amorphous Si3N4 with 4.3 NH2 and 4.3 NH per nm², reaction [C4H10O3Si]H* + MoO2Cl2 → [C4H10O3Si]MoO2Cl* + HCl at a full inhibitor layer of butyltrihydroxysilane (bound by Si(nBu)(OH)3 + NH2* → SiC4H11O3* + NH3; 3.4 per nm²), 1.16 nm² cell, gas at 10 Pa; transition-state theory on r2SCAN+rVV10 (remark: not checked against measurements; an unconfirmed saddle; its edge-sharing tetrahedra may be unusually reactive; one patch of a glass that a learned potential made; the separated products may be too high; the slab has a lower form; with estimated vibrations); log10 of net reaction events per site per second at 250 °C, disregarding competing reactions -1.1; log10 of net reaction events per site per second at 400 °C, disregarding competing reactions -1.0; log10 of net reaction events per site per second at 550 °C, disregarding competing reactions -1.0
OH-terminated amorphous SiO2 (4.1 OH nm⁻²), reaction [C2H3O2]* + Hf(MeCp)2Me(OMe) → Me* + [C2H3O2]Hf(MeCp)2(OMe) (Hf(MeCp)2Me(OMe) = methoxo(methyl)bis(methylcyclopentadienyl)hafnium) at a full inhibitor layer of acetic acid (bound by AcOH + OH* → C2H3O2* + H2O; 3.4 per nm²), lateral cell area 1.45 nm², under 10 Pa of gas; transition-state theory on HSE06-D3(BJ)//r2SCAN+rVV10 (remark: not checked against measurements; an unconfirmed saddle; one patch of a glass that a learned potential made; the separated products may be too high; the slab has a lower form; with estimated vibrations); log10 of net reaction events per site per second at 150 °C, disregarding competing reactions -17.4; log10 of net reaction events per site per second at 250 °C, disregarding competing reactions -14.7; log10 of net reaction events per site per second at 350 °C, disregarding competing reactions -12.9
clean ruthenium (0001) surface, reaction HfCp(NMe2)3 → Hf(C5H5)(NMe2)2* + NMe2* (HfCp(NMe2)3 = (cyclopentadienyl)tris(dimethylamido)hafnium) at a full inhibitor layer of hexafluoroacetylacetone (enol) (bound by Hhfac → C5HO2F6* + ½ H2; 2.5 per nm²), lateral cell area 1.57 nm², under 10 Pa of gas; transition-state theory on r2SCAN+rVV10 (remark: not checked against measurements; from a constrained structure, not a true saddle; the final products' energy is unknown; the inhibitors move aside, over an unknown barrier; with estimated vibrations); log10 of net reaction events per site per second at 150 °C, disregarding competing reactions -28.2; log10 of net reaction events per site per second at 250 °C, disregarding competing reactions -24.2; log10 of net reaction events per site per second at 350 °C, disregarding competing reactions -21.4